Task: estimate the RPBE//rev-vdW-DF2 result for dissociation of adsorbed CH2CC into CHCC* and H* on Si-terminated NbSi2(10-12).
Answer: forward barrier E_a,fwd, referenced to the adsorbed reactant 0.87 eV

Q: What does RPBE//rev-vdW-DF2 give for SiO* → O* + Si* on Ru(10-11)?
A: The forward barrier E_a,fwd, referenced to the adsorbed reactant is 0.43 eV and the E_TS relative to the gas-phase reactant is -2.34 eV.

Task: estimate the RPBE//rev-vdW-DF2 result for CO(a) → C(a) + O(a) over the Co/Si-terminated CoSi2(110) facet (remark: a much lower path may exist).
Answer: forward barrier E_a,fwd, referenced to the adsorbed reactant 2.39 eV and E_TS relative to the gas-phase reactant 1.00 eV

Task: estimate the RPBE//rev-vdW-DF2 result for the reaction Al(acac)(CH3)2* → Al(acac)(CH3)* + CH3* on Rh(111) (acac: acetylacetonate) (remark: a bond is so stretched that an adsorbate may be little more than its pieces; the reactant is unbound in this method, so this means little).
Answer: forward barrier E_a,fwd, referenced to the adsorbed reactant 0.03 eV

Q: What does RPBE//rev-vdW-DF2 give for SiH2OC(CF3)(CHC(CF3)(O))* → hfac* + SiH2* on Ir(111) (hfac: hexafluoroacetylacetonate) (remark: a pose with a barely broken bond is lower; further bonds break past the saddle)?
A: The forward barrier E_a,fwd, referenced to the adsorbed reactant is 0.53 eV.

Q: What does optB88-vdW//rev-vdW-DF2 give for the reaction Si(CH3)3(N(C(CH3)(NCH(CH3)2))(CH(CH3)2))* → iPr-amd* + Si(CH3)3* on Cu(111) (iPr-amd: N,N'-diisopropylacetamidinate) (remark: the same calculation in rev-vdW-DF2 missed its lab check; the surface itself rearranges)?
A: The forward barrier E_a,fwd, referenced to the adsorbed reactant is 1.59 eV and the E_TS relative to the gas-phase reactant is 0.49 eV.

Q: What does rev-vdW-DF2 give for C2* decomposition to 2 C* over NiAl(110) with mixed Al–Ni termination (remark: this method missed its lab check; a much lower path may exist)?
A: The forward barrier E_a,fwd, referenced to the adsorbed reactant is 1.94 eV.

Task: estimate the RPBE//rev-vdW-DF2 result for the reaction Al(CH3)2* → Al(CH3)* + CH3* on Mo(111).
Answer: forward barrier E_a,fwd, referenced to the adsorbed reactant 0.46 eV

Task: estimate the r2SCAN+rVV10//rev-vdW-DF2 result for O transfer from adsorbed MoOCl2 to the Mo/Si-terminated tetragonal MoSi2(110) surface to give MoCl2* and O* (remark: the same calculation in rev-vdW-DF2 missed its lab check).
Answer: forward barrier E_a,fwd, referenced to the adsorbed reactant 0.75 eV

Task: estimate the RPBE//rev-vdW-DF2 result for the cleavage of adsorbed CH3NH into adsorbed CH2NH and one H adatom on the Si-terminated (021) face of TiSi2 in the C49 structure (lattice constants ordered a < c < b).
Answer: forward barrier E_a,fwd, referenced to the adsorbed reactant 1.68 eV

Task: estimate the optB88-vdW//rev-vdW-DF2 result for the reaction Ni(CH3CH(CH3)NCHCNCH(CH3)CH3)(iPr-dad)* → Ni(iPr-dad)* + CH3CH(CH3)NCHCNCH(CH3)CH3* on Si-terminated NiSi2(111) (iPr-dad: 1,4-diisopropyl-1,4-diazabutadiene) (remark: the same calculation in rev-vdW-DF2 missed its lab check).
Answer: forward barrier E_a,fwd, referenced to the adsorbed reactant 0.97 eV

Q: What does RPBE//rev-vdW-DF2 give for the reaction of adsorbed MoO(NH2) to form adsorbed Mo(NH)(OH) at the molybdenum/nitrogen-terminated (001) face of beta-phase Mo2N (remark: a much lower path may exist)?
A: The forward barrier E_a,fwd, referenced to the adsorbed reactant is 2.70 eV.